Computed values

Formula & Symmetry & System & Theory & Remark & Result \\
\hline
B2 PbSe & - & - & vdW-DF-cx & doubtful & density of states within about 0.2 eV of the Fermi energy 0.387 states/eV per atom \\
Hg2SSe & R-3m & on the lattice of Cd2SSe & DFT-PBEsol & - & density of states within about 0.2 eV of the Fermi energy 0.469 states/eV per atom; Fermi-surface average of vF 5.807 10⁵ m/s \\
WSSe & - & sheet, on the lattice of TiSSe & DFT-PBE & doubtful & VBM depth below vacuum 5.52 eV \\
AlAg & R-3m & - & DFT-r2SCAN & - & calculated density 6.834 g/cm3; ⟨dNN⟩ 2.790 Å; a 2.916 Å; lattice parameter c 13.35 Å; mean bond length between the Ag site and its 12 nearest neighbours 2.853 Å \\
TiVCo₂Si₂ & P2₁/m & biaxial ε∥ = +1%, (001) plane & DFT (LDA) & - & mean atomic volume 12.0 A^3/atom \\
BiVS₄ & P-6m2 & +2.4% uniaxial deformation along [1-100] & PBE+D3(BJ) & - & magnetic moment 0.12 μB per atom \\
ordered Sc₀.₂₅Ga₀.₂₅Al₀.₅N & Pm & - & DFT-PBEsol & - & computed smallest direct gap 3.323 eV \\
Na₃TaNb₂O₉ & Amm2 & - & HSE06@PBE & - & computed smallest direct gap 4.424 eV \\
FePt2Ni & Cmmm & +1% biaxial strain in the (001) plane & DFT-PBEsol & - & magnetic moment 0.00 μB per atom \\
ordered Hg₀.₅Mg₀.₅Se & P3m1 & - & PET-MAD-S 1.6 (machine-learned potential) & - & ΔEf -0.85 eV/atom \\
Ta2Cr3CN4 & Amm2 & - & PET-OMat-S (machine-learned potential) & - & ΔEf -0.62 eV/atom \\
HfSnSSe₃ & P3m1 & pressure: 1.5 GPa & PBE+D3(BJ) & without LO-TO splitting & highest Γ-point phonon frequency 326 cm^-1 \\
Ti₃C₂Ge & P6₃/mmc & - & DFT-r2SCAN & - & density of states within about 0.4 eV of the Fermi energy 0.297 states/eV per atom \\
ordered Hf₀.₅Zr₀.₅O₂ & Pc & +2.4% uniaxial deformation along [010] & DFT-PBEsol & doubtful & electron effective mass m* 1.70 m_0 \\
InSb₃Se₃Te₃ & R3m & - & PET-OMat-S+D3(BJ) (machine-learned potential) & without LO-TO splitting & highest Γ-point phonon frequency 191 cm^-1 \\
Pt₃NiGe₂Si₂ & Pm & biaxial ε∥ = -4.5%, (001) plane & DFT-PBE & - & computed VBM–CBM gap 0.00 eV \\